PBEsol run on trigonal AgLi2Na3Sb2 (space group P3m1, #156) finished: formation energy from the elements = -0.41 eV/atom
HISS run on rhombohedral Ag4Ru (space group R-3m, #166) finished: magnetic moment = 0.43 μ_B/atom
BEEF-vdW run on monoclinic MgSeTeZn (space group Cc, #9) finished: computed bandgap energy = 1.67 eV
r2SCAN run on NaRa2O6Br (space group Fm-3m) finished: lowest zone-center optical phonon frequency (negative if imaginary) = 93.87 cm⁻¹, ⟨ε∞⟩ = 3.667, polarization-averaged long-wavelength refractive index = 1.915, ne − no = 0.000
vdW-DF run on delta-AuSn (space group P63/mmc), +2.4% biaxial strain in the (0001) plane (remark: doubtful) finished: strain energy per atom = 7.517 meV/atom
SevenNet-0 (machine-learned potential) run on tetragonal GaIr2Zn (space group P4/mmm, #123) finished: formation energy from the elements = -0.31 eV/atom
HSE06 run on β-BaF6Zr finished: computed minimum direct band gap = 8.780 eV
WC run on monoclinic Ag2LuSe6Sr2Y (space group Cm, #8) (remark: doubtful: it includes the strain energy of another functional's geometry) finished: formation energy from the elements = -1.59 eV/atom
PBEsol+DMFT run on rhombohedral La2Li3Ru (space group R-3m, #166) finished: computed bandgap energy = 0.00 eV
PBEsol run on tetragonal BiCa2LiO (space group P4/mmm, #123) finished: G_VRH = 45.58 GPa, E_Hill = 108.0 GPa, elastic constant C11 = 119.6 GPa, elastic constant C12 = 28.20 GPa, elastic constant C13 = 32.97 GPa
PBEsol run on monoclinic PtRu2Ta (space group C2/m, #12) finished: DOS within ~0.4 eV of EF = 0.731 states/eV per atom, maximum phonon frequency at Γ (simulation cell) = 238.5 cm⁻¹
PBEsol run on TaAuZn4 (space group P6/mmm) finished: cell volume per atom = 14.9 Å³ per atom
EAM (force field) run on hexagonal CuNiTa (space group P-6m2, #187) finished: lowest zone-center optical phonon frequency (negative if imaginary) = 10.30 cm⁻¹
PET-OMAD-S (machine-learned potential) run on trigonal Hg4Se5Sn2Te (space group P3m1, #156) finished: bulk modulus B0 = 30 GPa
WC run on tetragonal In2Pd (space group I4/mcm, #140) (remark: doubtful) finished: DOS within ~0.2 eV of EF = 0.368 states/eV per atom
PBEsol run on cubic AuBiCaSr (space group F-43m, #216) finished: lowest zone-center optical phonon frequency (negative if imaginary) = 37.79 cm⁻¹
HSE06 run on rhombohedral AuCuF6 (space group R-3, #148), +3% shear strain between [0001] and [11-20] (remark: doubtful) finished: computed bandgap energy = 0.51 eV
PBEsol run on monoclinic BiO8SbV2 (space group P2, #3) (remark: without LO-TO splitting) finished: highest Γ-point phonon frequency = 882 cm⁻¹
LAK run on tetragonal BePd2 (space group I4/mmm, #139) finished: cell volume per atom = 13.2 Å³ per atom
HSE06 run on tetragonal Ag2AsCuSe4 (space group I-4, #82) finished: computed minimum direct band gap = 0.615 eV, hole effective mass (harmonic mean over directions) = 0.200 m0
r2SCAN run on rhombohedral Al2B5N6P (space group R3m, #160), -1.5% biaxial strain in the (0001) plane finished: DOS within ~0.4 eV of EF = 0.040 states/eV per atom, strain energy per atom = 7.042 meV/atom, avg. in-plane stress (+ = tension) = -9.289 GPa
MACE-MPA-0 (machine-learned potential) run on Hf3ZrMo2N6 (space group P-6m2) (remark: without LO-TO splitting) finished: highest Γ-point phonon frequency = 547 cm⁻¹
r2SCAN run on monoclinic In4P3Sb (space group Cm, #8) finished: volumetric mass density = 5.006 g/cm³, mean nearest-neighbour distance = 2.595 Å, a-axis lattice constant = 15.90 Å, cell length b = 4.282 Å, cell length c = 7.411 Å, interaxial angle β in the conventional cell = 117.7 °
PET-MAD-S 1.6 (machine-learned potential) run on monoclinic SSeTl (space group P21/c, #14) finished: lowest zone-center optical phonon frequency (negative if imaginary) = 28.98 cm⁻¹